| compound | symmetry | system | method | remark | result |
|---|---|---|---|---|---|
| monoclinic ZrO2 | - | palladium at the zirconium position, total magnetization (μB): 0 for q = 0, 1 for q = -1 | HSE06 | the host also self-traps holes; such barriers missed their lab check, and real ones can be far lower | classical capture barrier from the configuration-coordinate curves (hole capture at charge -1) 0.30 eV; Marcus capture barrier (hole capture at charge -1) 0.23 eV |
| isolated Zr adatom on Ru(0001) at an A step (square microfacet) | - | - | transition-state theory on r2SCAN+rVV10 with PBEsol's prefactor | this method missed its lab check on barriers; the slab's magnetism may be an artefact | rate per path of descending the step by a hop (25 °C) 12 s⁻¹; rate per path of descending the step by a hop (100 °C) 2100 s⁻¹; rate per path of descending the step by a hop (250 °C) 800000 s⁻¹; rate per path of descending the step by a hop (400 °C) 2.1e+07 s⁻¹ |
| C DB with three Si nearest neighbours near the interface of SiO2/4H-SiC, polar faces | - | 0.8 Å into the 4H-SiC from interface 2, the C face, (000-1), of 4H-SiC against SiO2, total charge 0, reaction: C-H → bare C + H in a nearby bond | r2SCAN + transition-state theory with a kT/h prefactor | one path at one site in one model; the same calculation in HSE06 missed its lab check | log10 of the zero-point-corrected forward rate per second (at 125 °C) -31.8; log10 of the zero-point-corrected forward rate per second (at 400 °C) -13.3 |
| 3-atom Mg cluster on TiN(111) capped by 1 ML O occupying the N sites of the following layer | - | before reaction with the surface | RPBE | the same calculation in r2SCAN+rVV10 missed its lab check; an idealized termination | energy of the heaped or upright form less the flat-lying form 1.14 eV |
| (101) surface of α-cristobalite SiO2 with a single-silanol density of 4.9 nm⁻² | - | etch step (*O)SiF2(CH3) + HF(g) + H2O(g) → *OH + H2O(g) + SiF3(CH3)(g) (HF breaking the last Si-O back bond, with H2O as the proton's relay), 1.63 nm² supercell | r2SCAN+rVV10 | - | zero-point correction to the activation barrier (from the adsorbed state) 0.01 eV; zero-point correction to the transition-state energy (relative to the separated reactants) 0.20 eV; zero-point correction to the co-adsorption energy of both molecules before reaction 0.19 eV; zero-point correction to the reaction energy (from the separated reactants to the separated products) 0.06 eV |
| CH3OH adsorbed on Ir(211) precovered with 1.6 (MeCp) per nm² | - | 1.82 nm² cell | optB88-vdW//rev-vdW-DF2 | the same calculation in rev-vdW-DF2 missed its lab check on clean surfaces; the clean surface's cell may differ in width | change in adsorption energy from the clean surface (positive if weaker) 0.11 eV |
| free-standing HfO2 slab (parent phase: polar orthorhombic Pca21, orientation: (010), cation layers: 6) | - | polar axis [001], F-substituted surfaces, 2 O per 26 Å² on each face exchanged for 2 F apiece | r2SCAN on r2SCAN+rVV10 geometries | not checked against measurements; it may have no barrier to the lower form; only metastable | surface energy (mean of both faces, relative to the crystal and free HF and H2O at 0 K) -1.19 J/m²; energy relative to the bulk monoclinic (P21/c) phase and free HF and H2O at 0 K -265.2 meV per cation; magnitude of the difference between its faces' vacuum levels 0.00 eV |
| C | Fd-3m | Rh on C's site, charge -1, atom: C with 3 C at 1.43 to 1.51 Å and 1 Rh at 1.83 Å, 1.8 Å from the defect | HSE06 ΔSCF on r2SCAN geometries | such values missed their lab check; the ground state's spin is unsure; one k-point can split like atoms by about 0.3 eV | core-level C 1s binding-energy shift (relative to the perfect crystal) -3.55 eV |
| hydrogenated amorphous silicon carbonitride (SiCN:H) with 21% H (modelled as Si46N32C26H28) | - | reaction Si-H + HBr → Si-Br + H2 of one molecule with one Si-H bond, at one 1.49 Å bond picked as typical, with the attacked Si bonded to 1 H, 1 N and 2 C, and the leaving H to 1 Si | PBE0-D3(BJ) on r2SCAN+rVV10 geometries | the same calculation in r2SCAN+rVV10 missed its lab check on reaction energies; the glass is a bond-switching model; this glass's gap and easiest reactions may be those of defects | reaction energy (from the free gas and the empty glass, with the by-product removed to the gas, negative if favourable) -0.80 eV |
| La:Hf0.5Zr0.5O2 in the antipolar Pbca phase, 12.5 cation% La, with compensating V_O on 3.12% of O sites | - | Hf14Zr14La4O62 SQS supercell, one configuration, matched to the polar phase's (001) plane at +2% biaxial strain, own lowest-energy orientation | r2SCAN | not checked against measurements | shortest edge of the pseudocubic cell 5.030 Å; middle edge of the pseudocubic cell 5.228 Å; longest edge of the pseudocubic cell 5.414 Å |
| NiSi(010) surface step CH3CH(CH3)NCH(ad) → CH3C(CH3)NCH(ad) + H(ad) (Ni/Si-terminated, cell edges b < a < c) | - | - | RPBE//rev-vdW-DF2 | - | activation barrier from the adsorbed reactant 0.83 eV |
| unmodified platinum (111) | - | ordered monolayer of the carboxylic acid C19H38O2 (R-COOH → RCOO* + ½ H2, R = octadecyl), molecules packed at 3.75 per nm², 1 to a cell | optB88-vdW on rev-vdW-DF2 geometries | this kind of calculation missed its lab check; such changes were mostly too negative; noisy by about 0.05 eV | change in work function on coating -1.77 eV |
| nitrogen substituting for oxygen together with added hydrogen near the amorphous Al2O3/amorphous In3GaZn2O8 interface | - | distance from interface 1 into the amorphous In3GaZn2O8: 2.4 Å | HSE06 | one site in one model; the passivant doesn't stay bonded at the defect; its depth differs with its charge; this method missed its lab check | isotropic N-14 hyperfine coupling of the atom with the most spin (charge state +4) 36.7 MHz |
| In-Ga-Zn oxide (amorphous, 3:2:1 metal atomic ratio) | - | Zn atom (bonded to 4 O at 1.92 to 2.14 Å), pristine structure from quench run 3 | HSE06 on r2SCAN geometries | such values missed their lab check; a learned potential made the glass | quadrupole coupling C_Q of ⁶⁷Zn 25.1 MHz |
| a-InGaO (In:Ga = 3:1) | - | O atom (neighbours Ga at 1.97 Å (which has 5 O), In at 2.24 Å (4 O), In at 2.24 Å (6 O), In at 2.28 Å (5 O); 2.61 Å from the defect) at an O vacancy (charge 0; the missing O was bonded to 3 In and 1 Ga; nearest metals In at 1.7 Å, In at 2.0 Å, Ga at 2.4 Å, In at 2.7 Å and In at 3.6 Å) | r2SCAN | not checked against measurements; a learned potential made the glass; with the core hole its sign may differ | initial-state O 1s binding-energy shift (relative to its element's mean in the defect-free film) 0.51 eV; initial-state O 1s binding-energy shift (relative to the same atom without the defect) 0.35 eV |
| fluorinated wz-ZnO(10-10), 11.9 F nm⁻² | - | ligand transfer F* + CH3COCl → Cl* + CH3COF, which hands Cl to a top Zn atom (originally bonded to 4 F and 1 O), surface unit cell of 1.34 nm² | RPBE//r2SCAN+rVV10 | not checked against measurements; other bonds change too; the surface is metastable, as it has a lower form | adsorption energy before reaction (negative if bound) -0.17 eV |
| InAl7N8 | Cm | Re on Al's site, an ordered alloy, on the 4b site with 4 N neighbours at a mean 1.90 Å | HSE06 | spin-orbit coupling matters here, and is left out; less sure for a partly filled d or f shell; the host's gap may be too narrow | transition level above valence band (0/-1) 3.90 eV; transition level below conduction band (0/-1) 0.64 eV |
| OH-terminated amorphous InGaZnO4 (6.9 OH nm⁻²) | - | surface O atom (bonded to H and In, and to Hf of the adsorbate; 0.2 Å above the adsorbate-free surface's top heavy atom) beside the adsorbed product of the step O-HfCl3* + H2O → O-HfCl2(OH)* + HCl (earlier: HfCl4 binds at O-H and loses Cl as HCl), 0.86 nm⁻² coverage | r2SCAN+rVV10 | one small patch, and a learned potential made the glass; the surface is metastable, as it has a lower form; the product may have lower forms | bond length O-H 0.96 Å; bond length O-In 2.11 Å; bond length O-Hf (to the adsorbate) 2.16 Å |
| HfZrO4 | P-1 | interstitial Au, an ordered alloy | r2SCAN with HSE06 band edges | a lower state may be missing; the carriers may be the host's own; an unsure finite-size correction | zero phonon line (electron capture at charge +3) 3.24 eV; relaxation energy (electron capture at charge +3) 1.22 eV; mean phonon energy (electron capture at charge +3) 73 meV; lower bound on the Huang Rhys factor (electron capture at charge +3) 16.7; classical barrier to nonradiative capture (electron capture at charge +3) 0.83 eV; emission width at 300 K (electron capture at charge +3) 0.75 eV |
| CH2CH(a) → CH2(a) + CH(a) at the Al-terminated Ni2Al3(10-11) surface | - | - | rev-vdW-DF2 | this method missed its lab check | activation barrier from the adsorbed reactant 1.16 eV |
| oxygen-vacancy–nitrogen complex near the interface of an amorphous HfO2 film on amorphous SiO2 | - | distance from interface 1 into the amorphous HfO2: 2.7 Å | r2SCAN | one site in one model; a metastable level in HSE06; the same calculation in HSE06 missed its lab check | transition level above valence band of amorphous HfO2 (+1/0) 1.31 eV; transition level above valence band of amorphous HfO2 (0/-1) 1.51 eV |
| wurtzite AlN | P63mc, no. 186 | scandium at the aluminum position next to titanium at the aluminum position, charge 0, spin 1/2, about Cs symmetry, nucleus: Al with 4 N at 1.87 to 1.89 Å, 3.23 Å from the atom with the most spin, mean of 2 alike | DD-PBE0 on HSE06 geometries | the isotropic part lacks core polarization | isotropic ²⁷Al hyperfine coupling a 3.62 MHz; axial ²⁷Al hyperfine coupling b (A∥ = a + 2b) 0.57 MHz |
| H_ad–Y_Mo complex, free-standing 2H-phase MoS2 single layer | - | - | r2SCAN+rVV10 | the same atoms are lower as another defect; such values missed their lab check | transition level above valence band (+1/0) -0.10 eV; transition level below conduction band (+1/0) 1.86 eV; transition level relative to the vacuum level (+1/0) -6.26 eV; transition level above valence band (0/-1) 0.85 eV; transition level below conduction band (0/-1) 0.92 eV; transition level relative to the vacuum level (0/-1) -5.31 eV |
| reaction Rh(acac)(CO)2(g) + 2 O3(g) → Rh(s) + 3 CO2(g) + 4 CO(g) + 7/2 H2(g) | - | acac: acetylacetonate | RPBE//rev-vdW-DF2 | this method missed its lab check, putting depositions too far uphill | electronic reaction energy -10.60 eV; reaction free energy with each gas at 1 bar (200 °C) -16.24 eV; reaction free energy with each gas at 1 bar (300 °C) -17.24 eV; reaction free energy with each gas at 1 bar (400 °C) -18.24 eV |
| Si(100)-(2×1), with one H on each dimer atom, then modified (H replaced by I: 0.8 per nm²) | - | recoil ejection of I from the surface, kick along the outward normal to the I atom, which has 1 I-Si bond to the surface and is outermost, 1.18 nm² cell at 0 K | r2SCAN molecular dynamics | not checked against measurements | outward kinetic energy left to the I once it has escaped (estimated after a recoil of 4.331 eV) 0.21 eV; outward kinetic energy left to the I once it has escaped (estimated after a recoil of 4.602 eV) 0.53 eV |
| MoP (50-51) twin boundary (WC type) | - | - | LAK + Landauer transport | the same calculation in r2SCAN missed its lab check on pure metals' clean boundaries; a lower structure may exist | specific resistance 2.48 fΩ m²; mean electron reflection probability 59.4 %; Landauer conductance per area 0.2393 ×10¹⁵ S/m² |
| MgAl2O4 spinel | - | beryllium at the magnesium position | HSE06 | a charge may not be stable; the carriers may be the host's own; the host's gap may be too narrow | transition level above valence band (+2/+1) 0.29 eV; transition level below conduction band (+2/+1) 6.89 eV |
| In-Ga-Zn oxide (amorphous, 2:3:1 metal atomic ratio) | - | O atom (of a hydroxyl; neighbours Ga at 1.88 Å (which has 4 O), In at 2.15 Å (6 O); H at 0.988 Å; 0.99 Å from the defect) at interstitial H (charge +1; as a hydroxyl; nearest metals Ga at 2.4 Å, In at 2.5 Å, Ga at 2.5 Å, Ga at 2.8 Å and Ga at 3.0 Å) | r2SCAN | such values missed their lab check; a learned potential made the glass; includes a lasting rearrangement of the glass; the sign means little, as η is near 1 | quadrupole coupling C_Q of ¹⁷O -5.26 MHz; field-gradient asymmetry η 0.95 |
| a-SiC:H with 42 at.% H (modeled as Si40C44H60) | - | reaction Si-H + H2S → Si-SH + H2 of one molecule with one Si-H bond, at one 1.49 Å bond picked for a low product, with the attacked Si bonded to 1 H and 3 C, and the leaving H to 1 Si, in the product | r2SCAN+rVV10 | the glass is a bond-switching model | Bader charge of the attacked Si 2.74 e; Bader charge of the molecule's S -0.68 e |
| In-Ga-Zn oxide (amorphous, 2:1:1 metal atomic ratio) | - | no defects | HSE06 ΔSCF on r2SCAN geometries | such values missed their lab check; a learned potential made the glass | change in the mean binding-energy difference O 1s less Ga 2p (relative to crystalline β-Ga2O3, mean over 8 quenched samples) -0.36 eV; change in the mean binding-energy difference O 1s less Ga 2p (relative to crystalline β-Ga2O3, lowest of 8 quenched samples) -0.44 eV; change in the mean binding-energy difference O 1s less Ga 2p (relative to crystalline β-Ga2O3, highest of 8 quenched samples) -0.25 eV; scatter (1σ) of the change in the mean binding-energy difference O 1s less Ga 2p (over 8 quenched samples) 0.08 eV; change in the mean binding-energy difference O 1s less In 3d (relative to crystalline In2O3, mean over 8 quenched samples) 0.01 eV; change in the mean binding-energy difference O 1s less In 3d (relative to crystalline In2O3, lowest of 8 quenched samples) -0.05 eV |
| Pd2Si | P-62m, no. 189 | vacancy-mediated migration of sodium, Pd-site substitutional–vacancy pair, vacancy also on the Pd site | r2SCAN | not checked against measurements; activation energies built on it missed their lab check | migration barrier (within the (001) plane) 1.11 eV; upper bound on the migration barrier (in all three dimensions) 1.65 eV; top of the highest hop in which the guest moves (above the lowest guest-vacancy pair) 0.29 eV |
| zircon (ZrSiO4) | - | aluminum at the silicon position next to hydrogen at an interstitial site, charge +1, spin 1/2, about C1 symmetry, nucleus: Zr with 8 O at 2.06 to 2.32 Å, 2.23 Å from the atom with the most spin | HSE06 | the isotropic part lacks core polarization | axial ⁹¹Zr hyperfine coupling b (A∥ = a + 2b) 0.54 MHz |